## P4/mmm MnGa(101) on P42/mnm FeF2(101)
r²SCAN+rVV10 results
minimum atom–atom distance between film and substrate: 2.08 Å
interface dipole: 0.25 eV

## Fd-3m ZnAl2S4(110) deposited on Pm-3m SrTiO3(110)
r²SCAN+rVV10 results
separation work: 0.90 J/m²
minimum atom–atom distance between film and substrate: 1.73 Å
interface dipole: 0.42 eV

## Au(001) on PtSi(210) (MnP structure)
r²SCAN+rVV10 results
ideal work of separation (W_sep): 2.34 J/m²
work of adhesion W_ad (at most 2γ_metal): 2.34 J/m²
Young contact angle θ_Y: 47 °
interlayer distance at the interface: 1.59 Å

## Sb(0001) on TiO2(101) (anatase structure)
r²SCAN+rVV10 with HSE06 band edges results
barrier height Φ_Bn: 0.38 eV

## Pnma Ni2Si(001) deposited on C2/c Bi2Ti4O11(100)
r²SCAN+rVV10 results
remark: this method failed a lab check: work of separation
separation work: 1.37 J/m²

## Ta3Sb on top of Al2O3
r2SCAN results
remark: a learned potential made the glass; this method failed a lab check: effective work function on HfO₂
effective work function: 4.153 eV

## Co(0001) coating on rock salt-type BaO(001)
r²SCAN+rVV10 results
remark: this method failed a lab check: a work of adhesion's change between two substrates
ideal work of separation (W_sep): 1.12 J/m²
work of adhesion W_ad (at most 2γ_metal): 1.12 J/m²
Young contact angle θ_Y: 124 °

## Pm-3m ScRh3(100) on F-43m ScNiBi(100)
r²SCAN+rVV10 with HSE06 band edges results
remark: this method failed a lab check: a barrier's change between two metals on one substrate
barrier height Φ_Bn: 0.32 eV
barrier height Φ_Bp: -0.12 eV

## P4/nmm ZrSiSe(001) deposited on Pm-3m YZn(100)
r²SCAN+rVV10 results
separation work: 2.06 J/m²
minimum atom–atom distance between film and substrate: 2.91 Å
contact potential difference: 1.70 eV

## I4/mcm Ta2B(101) deposited on Pm-3m CsHgF3(100)
r²SCAN+rVV10 results
minimum atom–atom distance between film and substrate: 2.00 Å
interface dipole: -0.73 eV

## Fd-3m HfW2(111) deposited on R-3c AlF3(0001)
r²SCAN+rVV10 with HSE06 band edges results
remark: this method failed a lab check: a barrier's change between two metals on one substrate
barrier height Φ_Bn: 3.51 eV
barrier height Φ_Bp: 7.24 eV

## Pnma BaBr2(001) on P3_221 SiO2(10-10)
r²SCAN+rVV10 with HSE06 band edges results
band offset VBM(film) − VBM(substrate): 1.50 eV
band offset CBM(film) − CBM(substrate): -1.17 eV

## P4_12_12 SiO2(100) on Pm-3m Ca3BiN(110)
r²SCAN+rVV10 with HSE06 band edges results
band offset VBM(film) − VBM(substrate): -4.94 eV
band offset CBM(film) − CBM(substrate): 1.91 eV

## R-3m BaNiF6(11-20) on R3m ZrCl2(0001)
r²SCAN+rVV10 with HSE06 band edges results
band offset VBM(film) − VBM(substrate): -3.48 eV
band offset CBM(film) − CBM(substrate): -0.87 eV

## AlAs0.4375Sb0.5625/In0.875Ga0.125P on InP(001)
HSE06+SOC results
band offset CBM(second layer) − CBM(first layer): -0.594 eV
band offset VBM(first layer) − VBM(second layer): 0.460 eV
calculated bandgap of the first layer: 1.480 eV
calculated bandgap of the second layer: 1.345 eV

## R-3m LiPb(11-20) on Imma Zn2SnO4(010) [spinel (110)]
r²SCAN+rVV10 results
remark: this method failed a lab check: work of separation
separation work: 2.10 J/m²